Computed values

r2SCAN meta-GGA predicts that a freestanding 0.84-nm-thick (101̄0)-oriented thin film of molybdenum phosphide [P6̄m2] (thickness: 6 atomic layers, non-equivalent faces, top termination: P, top-side adsorbate: N (ordered, 9.7 atoms/nm²), T = 300 K, J ∥ [0001]) (remark: not checked against measurements; the adsorbed layer is unstable against desorbing as molecules) has a ballistic conductance per unit width for a Fermi level shift of -0.2 eV of 6.20 G₀/nm, a ballistic conductance per unit width for a Fermi level shift of -0.1 eV of 6.09 G₀/nm, a ballistic conductance per unit width for a Fermi level shift of +0.1 eV of 7.13 G₀/nm and a ballistic conductance per unit width for a Fermi level shift of +0.2 eV of 7.79 G₀/nm. r2SCAN meta-GGA predicts that a freestanding 3.04-nm-thick (100)-oriented thin film of copper [Fm3̄m] (at 300 K, for charge transport in the [001] direction in a slab of 17 atomic planes) (remark: not checked against measurements) has a ballistic Landauer conductance per width of 42.1 G₀/nm, an area-normalized ballistic conductance of 1.07 ×10¹⁵ S/m², a ballistic conductance per unit area relative to bulk of 0.969 and a ratio of electrical conductivity to that of the bulk for a common constant relaxation time of 0.936. PBEsol on rescaled r²SCAN geometries predicts that a freestanding 0.72-nm-thick (110)-oriented thin film of scandium trialuminide [Pm3̄m] (5-atomic-layer slab, Al termination on both surfaces, 300 K, current ∥ [001]) (remark: not checked against measurements) has a ballistic conductance per unit width for a Fermi level shift of -0.2 eV of 6.37 G₀/nm, a ballistic conductance per unit width for a Fermi level shift of -0.1 eV of 7.46 G₀/nm, a ballistic conductance per unit width for a Fermi level shift of +0.1 eV of 7.99 G₀/nm and a ballistic conductance per unit width for a Fermi level shift of +0.2 eV of 7.96 G₀/nm. PBEsol + non-self-consistent spin-orbit coupling on rescaled r²SCAN geometries predicts that a freestanding 0.78-nm-thick (111)-oriented thin film of ruthenium aluminide [Pm3̄m] (9-atomic-layer slab, Al termination on both surfaces, 300 K, current ∥ [101̄]) (remark: not checked against measurements) has a ballistic Landauer conductance per width of 5.13 G₀/nm, an area-normalized ballistic conductance of 0.514 ×10¹⁵ S/m², a ballistic conductance per unit area relative to bulk of 0.384 and a ratio of electrical conductivity to that of the bulk for a common constant relaxation time of 0.190. PBEsol on rescaled r²SCAN geometries gives a freestanding 0.72-nm-thick (100)-oriented thin film of nickel monoaluminide [Pm3̄m] (5 atomic layers thick, Al-terminated top and bottom, top side covered with 6.1 ordered N adatoms per nm², current in the [011] direction at 300 K) (remark: not checked against measurements) a ballistic Landauer conductance per width of 7.70 G₀/nm, an area-normalized ballistic conductance of 0.834 ×10¹⁵ S/m², a ballistic conductance per unit area relative to bulk of 0.809 and a ratio of electrical conductivity to that of the bulk for a common constant relaxation time of 0.689. PBEsol + non-self-consistent spin-orbit coupling on rescaled r²SCAN geometries predicts that a free-standing 1.51 nm thick (0001) film of Os [P63/mmc] (7 atomic layers, 300 K, current along [1-100]) (remark: not checked against measurements) has a ballistic Landauer conductance per width of 24.9 G₀/nm, an area-normalized ballistic conductance of 1.28 ×10¹⁵ S/m², a ballistic conductance per unit area relative to bulk of 1.17 and a ratio of electrical conductivity to that of the bulk for a common constant relaxation time of 1.01. PBEsol on rescaled r²SCAN geometries predicts that a freestanding 0.4-nm-thick (111)-oriented thin film of zirconium mononitride [Fm3̄m] (3-atomic-layer slab, Zr termination on both surfaces, 300 K, current ∥ [101̄]) (remark: not checked against measurements) has a ballistic Landauer conductance per width of 6.50 G₀/nm, an area-normalized ballistic conductance of 1.28 ×10¹⁵ S/m², a ballistic conductance per unit area relative to bulk of 1.12, a ratio of electrical conductivity to that of the bulk for a common constant relaxation time of 0.479 and a ratio of majority-spin to total ballistic conductance of 38 %. r2SCAN meta-GGA gives a free-standing 3.99 nm thick (111) film of CoSi2 [Fm-3m] (39 atomic layers, both faces Si-terminated and cut 0.77 Å above the next Co layer, 300 K, current along [10-1]) (remark: not checked against measurements) a ballistic conductance per unit width for a Fermi level shift of -0.2 eV of 41.9 G₀/nm, a ballistic conductance per unit width for a Fermi level shift of -0.1 eV of 39.6 G₀/nm, a ballistic conductance per unit width for a Fermi level shift of +0.1 eV of 37.0 G₀/nm and a ballistic conductance per unit width for a Fermi level shift of +0.2 eV of 34.1 G₀/nm. RPBE on rescaled r²SCAN geometries gives a freestanding 0.67-nm-thick (010)-oriented thin film of nickel monosilicide [Pnma] (at 300 K, for charge transport in the [100] direction in a slab of 4 atomic planes) (remark: not checked against measurements) a ballistic Landauer conductance per width of 5.71 G₀/nm, an area-normalized ballistic conductance of 0.652 ×10¹⁵ S/m², a ballistic conductance per unit area relative to bulk of 1.02 and a ratio of electrical conductivity to that of the bulk for a common constant relaxation time of 0.636. PBEsol on rescaled r²SCAN geometries gives a free-standing 1.18 nm thick (111) film of Mo [Im-3m] (13 atomic layers, 300 K, current along [1-21]) (remark: not checked against measurements) a ballistic conductance per unit width for a Fermi level shift of -0.2 eV of 10.2 G₀/nm, a ballistic conductance per unit width for a Fermi level shift of -0.1 eV of 9.46 G₀/nm, a ballistic conductance per unit width for a Fermi level shift of +0.1 eV of 6.86 G₀/nm and a ballistic conductance per unit width for a Fermi level shift of +0.2 eV of 8.42 G₀/nm. RPBE on rescaled r²SCAN geometries gives a freestanding 0.64-nm-thick (0001)-oriented thin film of ruthenium metal [P6₃/mmc] (slab of 3 atomic layers, ordered H adlayer (7.9 atoms/nm²) on the top surface, 300 K, transport along [112̄0]) (remark: not checked against measurements) a ballistic conductance per unit width for a Fermi level shift of -0.2 eV of 10.7 G₀/nm, a ballistic conductance per unit width for a Fermi level shift of -0.1 eV of 11.1 G₀/nm, a ballistic conductance per unit width for a Fermi level shift of +0.1 eV of 12.0 G₀/nm and a ballistic conductance per unit width for a Fermi level shift of +0.2 eV of 12.7 G₀/nm. r²SCAN on rescaled PBEsol geometries predicts that a free-standing 0.42 nm thick (110) film of Pt [Fm-3m] (3 atomic layers, 300 K, current along [1-10]) (remark: not checked against measurements) has a ballistic conductance per unit width for a Fermi level shift of -0.2 eV of 9.69 G₀/nm, a ballistic conductance per unit width for a Fermi level shift of -0.1 eV of 9.56 G₀/nm, a ballistic conductance per unit width for a Fermi level shift of +0.1 eV of 8.31 G₀/nm and a ballistic conductance per unit width for a Fermi level shift of +0.2 eV of 7.96 G₀/nm. RPBE on rescaled r²SCAN geometries predicts that a freestanding 0.8-nm-thick (100)-oriented thin film of copper dialuminide [I4/mcm] (8 atomic layers, symmetric Al termination, as-cut d_12 = 1.09 Å to the subsurface Al layer, T = 300 K, I ∥ [010]) (remark: not checked against measurements) has a ballistic conductance per unit width for a Fermi level shift of -0.2 eV of 8.14 G₀/nm, a ballistic conductance per unit width for a Fermi level shift of -0.1 eV of 7.82 G₀/nm, a ballistic conductance per unit width for a Fermi level shift of +0.1 eV of 7.50 G₀/nm and a ballistic conductance per unit width for a Fermi level shift of +0.2 eV of 7.84 G₀/nm. RPBE on rescaled r²SCAN geometries gives a freestanding 0.93-nm-thick (111)-oriented thin film of nickel disilicide [Fm3̄m] (9 atomic layers thick, terminated on each side by Si 0.78 Å above the next Ni plane before relaxation, current in the [12̄1] direction at 300 K) (remark: not checked against measurements) a ballistic Landauer conductance per width of 7.38 G₀/nm, an area-normalized ballistic conductance of 0.603 ×10¹⁵ S/m², a ballistic conductance per unit area relative to bulk of 0.972 and a ratio of electrical conductivity to that of the bulk for a common constant relaxation time of 0.907. r2SCAN meta-GGA gives a freestanding 0.67-nm-thick (110)-oriented thin film of tungsten [Im3̄m] (slab of 3 atomic layers, ordered F adlayer (7 atoms/nm²) on the top surface, 300 K, transport along [001]) (remark: not checked against measurements) a ballistic conductance per unit width for a Fermi level shift of -0.2 eV of 10.8 G₀/nm, a ballistic conductance per unit width for a Fermi level shift of -0.1 eV of 9.00 G₀/nm, a ballistic conductance per unit width for a Fermi level shift of +0.1 eV of 8.26 G₀/nm and a ballistic conductance per unit width for a Fermi level shift of +0.2 eV of 8.72 G₀/nm. PBEsol + non-self-consistent spin-orbit coupling on rescaled r²SCAN geometries gives a freestanding 0.67-nm-thick (110)-oriented thin film of metallic rhodium [Fm3̄m] (at 300 K, for charge transport in the [11̄0] direction in a slab of 5 atomic planes) (remark: not checked against measurements; functionals differ widely on its moments) a ballistic conductance per unit width for a Fermi level shift of -0.2 eV of 13.0 G₀/nm, a ballistic conductance per unit width for a Fermi level shift of -0.1 eV of 15.0 G₀/nm, a ballistic conductance per unit width for a Fermi level shift of +0.1 eV of 13.6 G₀/nm and a ballistic conductance per unit width for a Fermi level shift of +0.2 eV of 14.6 G₀/nm. PBEsol + non-self-consistent spin-orbit coupling on rescaled r²SCAN geometries gives a freestanding 1.77-nm-thick (110)-oriented thin film of iridium [Fm3̄m] (at 300 K, for charge transport in the [001] direction in a slab of 13 atomic planes) (remark: not checked against measurements) a ballistic conductance per unit width for a Fermi level shift of -0.2 eV of 23.7 G₀/nm, a ballistic conductance per unit width for a Fermi level shift of -0.1 eV of 22.9 G₀/nm, a ballistic conductance per unit width for a Fermi level shift of +0.1 eV of 22.6 G₀/nm and a ballistic conductance per unit width for a Fermi level shift of +0.2 eV of 22.5 G₀/nm. RPBE on rescaled r²SCAN geometries gives a freestanding 1.15-nm-thick (111)-oriented thin film of aluminum [Fm3̄m] (slab of 5 atomic layers, ordered O adlayer (7.3 atoms/nm²) on the top surface, 300 K, transport along [101̄]) (remark: not checked against measurements) a ballistic Landauer conductance per width of 12.9 G₀/nm, an area-normalized ballistic conductance of 0.854 ×10¹⁵ S/m², a ballistic conductance per unit area relative to bulk of 0.592, a ratio of electrical conductivity to that of the bulk for a common constant relaxation time of 0.345 and a ballistic conductance normalized to the clean-film value in the same crystallographic direction of 0.638. r2SCAN meta-GGA predicts that a free-standing 1.05 nm thick (110) film of RhAl [Pm-3m] (5 atomic layers, 300 K, current along [001]) (remark: not checked against measurements) has a ballistic Landauer conductance per width of 9.03 G₀/nm, an area-normalized ballistic conductance of 0.664 ×10¹⁵ S/m², a ballistic conductance per unit area relative to bulk of 1.42 and a ratio of electrical conductivity to that of the bulk for a common constant relaxation time of 1.24. r2SCAN meta-GGA gives a freestanding 0.52-nm-thick (100)-oriented thin film of niobium arsenide [I4₁md] (at 300 K, for charge transport in the [001] direction in a slab of 3 atomic planes) (remark: not checked against measurements; magnetic here, unlike the bulk, perhaps spuriously) a ballistic Landauer conductance per width of 1.07 G₀/nm, an area-normalized ballistic conductance of 0.159 ×10¹⁵ S/m², a ballistic conductance per unit area relative to bulk of 7.67, a ratio of electrical conductivity to that of the bulk for a common constant relaxation time of 3.87 and a ratio of majority-spin to total ballistic conductance of 61 %. PBEsol on rescaled r²SCAN geometries predicts that a freestanding 0.64-nm-thick (110)-oriented thin film of IrAl [Pm3̄m] (slab of 3 atomic layers, ordered N adlayer (7.9 atoms/nm²) on the top surface, 300 K, transport along [001]) (remark: not checked against measurements) has a ballistic Landauer conductance per width of 7.96 G₀/nm, an area-normalized ballistic conductance of 0.972 ×10¹⁵ S/m², a ballistic conductance per unit area relative to bulk of 2.84, a ratio of electrical conductivity to that of the bulk for a common constant relaxation time of 1.97 and a ballistic conductance normalized to the clean-film value in the same crystallographic direction of 0.899. RPBE on rescaled r²SCAN geometries predicts that a freestanding 0.56-nm-thick (111)-oriented thin film of PtAl [P2₁3] (Pt-terminated upper face with the next Al layer 0.87 Å below the cut, dissimilar lower face, 8 atomic layers, I ∥ [12̄1] at 300 K) (remark: not checked against measurements) has a ballistic conductance per unit width for a Fermi level shift of -0.2 eV of 3.54 G₀/nm, a ballistic conductance per unit width for a Fermi level shift of -0.1 eV of 3.83 G₀/nm, a ballistic conductance per unit width for a Fermi level shift of +0.1 eV of 2.41 G₀/nm and a ballistic conductance per unit width for a Fermi level shift of +0.2 eV of 2.59 G₀/nm. RPBE on rescaled r²SCAN geometries gives a freestanding 0.65-nm-thick (112̄0)-oriented thin film of palladium silicide [P6̄2m] (10 atomic layers thick, different top and bottom surfaces, top Pd-terminated and truncated 0.44 Å above the next Pd layer down, conduction along [11̄00] at 300 K) (remark: not checked against measurements) a ballistic Landauer conductance per width of 3.57 G₀/nm, an area-normalized ballistic conductance of 0.421 ×10¹⁵ S/m², a ballistic conductance per unit area relative to bulk of 1.19 and a ratio of electrical conductivity to that of the bulk for a common constant relaxation time of 0.728. RPBE on rescaled r²SCAN geometries gives a free-standing 1.7 nm thick (001) film of TiSi2 [Fddd] (with a the shortest axis and c the longest, 8 atomic layers, with 5.1 F atoms/nm² adsorbed in an ordered layer on the top face, 300 K, current along [100]) (remark: not checked against measurements) a ballistic conductance per unit width for a Fermi level shift of -0.2 eV of 12.1 G₀/nm, a ballistic conductance per unit width for a Fermi level shift of -0.1 eV of 10.7 G₀/nm, a ballistic conductance per unit width for a Fermi level shift of +0.1 eV of 10.2 G₀/nm and a ballistic conductance per unit width for a Fermi level shift of +0.2 eV of 10.9 G₀/nm.